Simulation summary

r²SCAN+rVV10 run on film of Co2MnSi (110) on Ba2ZnO3 (001) finished: minimum interfacial distance = 1.74 angstrom, dipole potential step across the interface = 2.68 eV